Q: What does PBEsol+DMFT give for Fe6CoNi3 [P4mm, tetragonal]?
A: The largest long-lived d-shell local moment in the paramagnetic state is 2.190 μ_B and the maximum short-time (τ = 0) d-shell moment is 2.562 μ_B.